DFT results

Formula; Case; Theory; Remark; IR intensity per cell with the field normal to the surface [km/mol]
a-SiO2 terminated by OH at an areal density of 4.1 nm⁻²; "band of the rock of CH3 bonded to N (mixed with the rock of CH3 bonded to C; the higher in wavenumber of 2 such; 3 modes per cell) at the reacting site before the step O-H* + O-Hf(NEtMe)3* → (O)2Hf(NEtMe)2* + HNEtMe (earlier: Hf(NEtMe)4 binds at O-H and loses NEtMe as HNEtMe), in-plane cell area of 1.5 nm²"; r²SCAN+rVV10; "not checked against measurements; one small patch, and a learned potential made the glass"; 19